cubic MgO (space group Fm-3m), Li–Li complex (LiMg–LiMg), charge 0, spin 1, about D2h symmetry, nucleus: Mg with 6 O at 2.07 to 2.12 Å, 2.12 Å from the atom with the most spin, mean of 4 alike by DD-PBE0 on HSE06 geometries (remark: HSE06, which gave the structure, may spread the hole too far) => ²⁵Mg nuclear quadrupole coupling constant 3.34 MHz, spin density integrated over the atom's Voronoi cell -0.006 electrons
α-Al<sub>2</sub>O<sub>3</sub>, Cu–Mg complex (Cu<sub>i</sub>–Mg<sub>Al</sub>), charge +1, spin 1/2, about C1 symmetry, nucleus: Mg with 6 O at 1.91 to 2.08 Å and 1 Cu at 2.20 Å, part of the defect, 2.2 Å from the atom with the most spin by PBEsol on HSE06 geometries => ²⁵Mg nuclear quadrupole coupling constant 0.71 MHz, spin density integrated over the atom's Voronoi cell -0.002 electrons
4H-SiC, pair made of substitutional vanadium on the Si site and substitutional Mg on the Si site, 4H polytype, charge 0, spin 1/2, on the hexagonal site of Si and the quasi-cubic site of Si, about C1 symmetry, nucleus: Mg with 4 C at 2.06 to 2.16 Å, part of the defect, 2.16 Å from the atom with the most spin by DD-PBE0 on HSE06 geometries => ²⁵Mg nuclear quadrupole coupling constant -12.2 MHz, spin density integrated over the atom's Voronoi cell 0.048 electrons
beta-Si<sub>3</sub>N<sub>4</sub> (space group P6<sub>3</sub>/m), P–Mg complex (PSi–MgSi), charge 0, spin 1/2, about C1 symmetry, nucleus: Mg with 4 N at 1.92 to 2.00 Å, part of the defect, 2.0 Å from the atom with the most spin by DD-PBE0 on HSE06 geometries (remark: the sign means little, as η is near 1) => ²⁵Mg nuclear quadrupole coupling constant -7.81 MHz
wurtzite AlN (space group P6<sub>3</sub>mc), Y–Mg complex (YAl–MgAl), charge 0, spin 1/2, about Cs symmetry, nucleus: Mg with 4 N at 1.98 to 2.12 Å, part of the defect, 2.12 Å from the atom with the most spin by r²SCAN on HSE06 geometries => ²⁵Mg nuclear quadrupole coupling constant 14.9 MHz, spin density integrated over the atom's Voronoi cell 0.001 electrons
beta-Ga2O3 (space group C2/m), In on Ga's site next to Mg on Ga's site, charge 0, spin 1/2, on the Ga site with 6 O at a mean 2.00 Å and the Ga site with 6 O at a mean 2.00 Å, about C1 symmetry, nucleus: Mg with 6 O at 1.97 to 2.16 Å, part of the defect, 2.13 Å from the atom with the most spin by PBEsol on HSE06 geometries => ²⁵Mg nuclear quadrupole coupling constant 5.03 MHz, spin density integrated over the atom's Voronoi cell -0.004 electrons
cubic C (space group Fd-3m), O–Mg complex (OC–MgC), charge +1, spin 3/2, about Cs symmetry, nucleus: Mg with 1 O at 1.72 Å and 10 C at 1.87 to 2.58 Å, part of the defect, 2.35 Å from the atom with the most spin by DD-PBE0 on HSE06 geometries (remark: the ground state is unsure) => ²⁵Mg nuclear quadrupole coupling constant -22.8 MHz, spin density integrated over the atom's Voronoi cell 0.132 electrons
HfO2 (space group Pca21), La on Hf's site next to Mg on Hf's site, charge 0, spin 1/2, about C1 symmetry, nucleus: Mg with 7 O at 2.00 to 2.46 Å, part of the defect, 2.46 Å from the atom with the most spin by HSE06 (remark: the electron may be partly the host's own) => ²⁵Mg nuclear quadrupole coupling constant 9.37 MHz, quadrupole asymmetry parameter 0.53, spin density integrated over the atom's Voronoi cell -0.001 electrons